Simulation summary

Pd₅AuZn₆ in Cmmm by r2SCAN meta-GGA → resistivity times mean free path along worst axis 14.9 ×10⁻¹⁶ Ω m²
TiW5 in Cmmm by r2SCAN meta-GGA → resistivity times mean free path along worst axis 12.3 ×10⁻¹⁶ Ω m²
molybdenum monophosphide (MoP) in P6̄m2 by r2SCAN meta-GGA → resistivity times mean free path along worst axis 12.9 ×10⁻¹⁶ Ω m²
ScRuIn₅ in P4/mmm by r2SCAN meta-GGA → resistivity times mean free path along worst axis 20.4 ×10⁻¹⁶ Ω m²
Ca4IrSn in C2/c by r2SCAN meta-GGA → resistivity times mean free path along worst axis 46.0 ×10⁻¹⁶ Ω m²
CaCuAl₆ in P4/mmm by r2SCAN meta-GGA → resistivity times mean free path along worst axis 28.9 ×10⁻¹⁶ Ω m²
Sc₃Ag₄Sn₄ in Immm by r2SCAN meta-GGA → resistivity times mean free path along worst axis 67.3 ×10⁻¹⁶ Ω m²
MgTiPd₂Cu₂Al₂ in P4̄m2 by r2SCAN meta-GGA → resistivity times mean free path along worst axis 16.0 ×10⁻¹⁶ Ω m²
La₂IrAuZn₄ in Amm2 by r2SCAN meta-GGA → resistivity times mean free path along worst axis 23.5 ×10⁻¹⁶ Ω m²
Ba2AgAu in Amm2 by r2SCAN meta-GGA → resistivity times mean free path along worst axis 28.1 ×10⁻¹⁶ Ω m²
Ti₄NbPt₅ in P4/mmm by r2SCAN meta-GGA → resistivity times mean free path along worst axis 12.9 ×10⁻¹⁶ Ω m²
La6CoAg2 in P21/c by r2SCAN meta-GGA → resistivity times mean free path along worst axis 37.1 ×10⁻¹⁶ Ω m²
Sc2Ti3Co2 in C2/m by r2SCAN meta-GGA → resistivity times mean free path along worst axis 41.9 ×10⁻¹⁶ Ω m²
La₈GeP₃Te₄ in R3̄m by r²SCAN+rVV10 → resistivity times mean free path along worst axis 36.2 ×10⁻¹⁶ Ω m²
V6Mn5Ru in Immm by r2SCAN meta-GGA → resistivity times mean free path along worst axis 15.8 ×10⁻¹⁶ Ω m², spin polarisation of current 58 %
Hf₄Ni₁₅Ga in P4/mmm by r2SCAN meta-GGA → resistivity times mean free path along worst axis 161 ×10⁻¹⁶ Ω m², spin polarisation of current 22 %